crystal, symmetry, theory, remark, net spin moment [μB per atom]
LiInS2, Cmmm, PBEsol, -, 0.00
NaBiF6, Fm-3m, r²SCAN, -, 0.00
Cs2Na2BaSb2, R-3m, r²SCAN+rVV10, -, 0.00
Zr2PNI2, P21/m, r²SCAN+D4, -, 0.00
AuScGe2Se4, I4/mmm, r²SCAN+rVV10, -, 0.00
Cs2MnVBr6, Fm-3m, HSE06, -, 0.80
Ni3RuAl4, Im-3m, r²SCAN, -, 0.00
La3MgN, Pm-3m, r²SCAN, the magnetic order is undecided, 0.00